1. the reaction HCOOH* → HCOO* + H* on Ru(10-15): rev-vdW-DF2 (remark: this method missed its lab check) barrier height from the adsorbed reactant to the transition state 0.47 eV, transition-state energy referenced to the vapour-phase reactant -0.83 eV
2. *CH2CHCH(CH2)O → *CH2CHCHCH2 + *O over Mo(110): RPBE//rev-vdW-DF2 barrier height from the adsorbed reactant to the transition state 0.09 eV